ordered Al0.5In0.5Sb (space group P-4m2, tetragonal) | r2SCAN | energy of mixing from InSb and AlSb in the F-43m structure: 8.615 meV/atom